a-InGaZnO (In:Ga:Zn = 1:2:1), Ga atom (bonded to 4 O; 3.49 Å from the defect) at an O vacancy (charge +2; the missing O was bonded to 1 In and 2 Ga; nearest metals In at 1.8 Å, Ga at 1.9 Å, Ga at 2.2 Å, Ga at 3.5 Å and Zn at 3.7 Å); LAK on r²SCAN geometries (remark: such values missed their lab check; a learned potential made the glass; includes a lasting rearrangement of the glass); gallium-71 quadrupolar coupling C_Q: -21.1 MHz
the reaction CH3OH* → CH3O* + H* on Mo(111); rev-vdW-DF2 (remark: this method missed its lab check); E_a from the adsorbed reactant: 0.43 eV; apparent activation barrier, referenced to the gas-phase reactant: -0.48 eV
a-SiCN:H with 39 at.% H (modeled as Si₃₆N₂₂C₂₈H₅₄), reaction Si-CH3 + CH3OH → Si-OCH3 + CH4 of one molecule with one Si-CH3 bond, mean from a sample of 3 typical bonds; rev-vdW-DF2 on r²SCAN+rVV10 geometries (remark: barely checked against measurements; the glass is a bond-switching model; probably about 0.2 eV too low, to judge by coupled cluster on molecules); transition state energy E_TS (referenced to the free gas and pristine glass): 1.73 eV; E_a (from the molecule's lowest state next to the bond): 2.31 eV
the gas-phase reaction Sn(iBu)Cl3 → SnHCl3 + Me2C=CH2; transition-state theory on ωB97M-V//PBE0-D3(BJ) (remark: not checked against measurements); log10 of the first-order rate coefficient at the high-pressure limit, in s⁻¹, at 200 °C: -16.6; log10 of the first-order rate coefficient at the high-pressure limit, in s⁻¹, at 300 °C: -11.4; log10 of the first-order rate coefficient at the high-pressure limit, in s⁻¹, at 400 °C: -7.7
amorphous Si₂N₂O surface terminated with 1.7 NH₂, 3.4 OH and 3.4 NH groups per nm², reaction N-H* + SiH4 → N-SiH3* + H2, 1.18 nm² periodic slab, gas held at 10 Pa; transition-state theory on rev-vdW-DF2//r²SCAN+rVV10 (remark: this method missed its lab check on sticking probabilities; its edge-sharing tetrahedra may be unusually reactive; one patch of a glass that a learned potential made; the slab has a lower form; with estimated vibrations); log10 of the forward rate constant from the adsorbed state (s⁻¹) at 250 °C: -2.3
B-Nb2O5 (C2/c); rev-vdW-DF2 (remark: has imaginary modes); ΔE(I4/mmm − this structure): 0.024 eV atom⁻¹; ΔE(C2/m − this structure): 0.013 eV atom⁻¹
pristine Co(0001), reaction Ru(tmm)(CO)3 → C7H5O3Ru* + H* (by C-H scission; Ru(tmm)(CO)3 = tricarbonyl(trimethylenemethane)ruthenium) at a full inhibitor layer of (dimethylamino)trimethylsilane (bound by SiMe3(NMe2) → SiC5H14N* + ½ H2; 2.0 per nm²), A = 1.47 nm² per cell; rev-vdW-DF2//r²SCAN+rVV10 (remark: not checked against measurements; the inhibitors move aside, over an unknown barrier); reaction energy from the separated reactants to the adsorbed products: -1.74 eV
the reaction CH3CH2CHC* → CH3CHCHC* + H* on Rh(111); RPBE//rev-vdW-DF2 (remark: not checked against measurements); reaction energy for separately adsorbed reactants and products: 0.26 eV